First-principles data

ωB97M-V/SMD//B3LYP-D4 gives TS3 for Ge–O cleavage by HCl in the GeO cluster model Ge(OH)-OGeOH in aqueous solution (3 further explicit waters, etchant at 1 mol/L, its parts already together, associative path; at this point: H transfer) a Wiberg bond order between the central Ge and the leaving O of 0.65, a net atomic charge of the germanium centre from intrinsic atomic orbitals of 0.90 e and a net atomic charge of the leaving O from IAO population analysis of -0.83 e.
ωB97M-V/SMD//B3LYP-D4 gives the transition state in the aqueous cleavage of the Ge-O bond of GeH(SiH3)2-OH (a cluster model of SiGe) by H2O2 (keeping its O-O bond) (3 further explicit waters, etchant at 1 mol/L, direct path with no adduct; at this point: Ge-O forms, Ge-O breaks and 4 H transfers) a Wiberg bond order between the central Ge and the leaving O of 0.49, a net atomic charge of the germanium centre from intrinsic atomic orbitals of 0.48 e, a net atomic charge of the leaving O from IAO population analysis of -0.90 e and a Wiberg index of the developing Ge···O bond of 0.31.
ωB97M-V/SMD//B3LYP-D4 gives the first transition state in the aqueous cleavage of the Ge-O bond of Ge(OH)3-OGe(OH)3 (a cluster model of GeO2) by oxalic acid (3 further explicit waters, etchant at 1 mol/L, associative path; at this point: Ge-O forms) a Wiberg bond order between the central Ge and the leaving O of 0.72, a net atomic charge of the germanium centre from intrinsic atomic orbitals of 1.75 e, a net atomic charge of the leaving O from IAO population analysis of -0.93 e and a Wiberg index of the developing Ge···O bond of 0.16.
ωB97M-V/SMD//B3LYP-D4 predicts that the first intermediate in the aqueous cleavage of the Ge-O bond of Ge(GeH3)2(OH)-OGeH3 (a cluster model of germanium's native oxide) by H2O2 (keeping its O-O bond) (3 further explicit waters, etchant at 1 mol/L, associative path; at this point: adduct) has a Wiberg bond order between the central Ge and the leaving O of 0.61, a net atomic charge of the germanium centre from intrinsic atomic orbitals of 0.88 e and a net atomic charge of the leaving O from IAO population analysis of -0.86 e.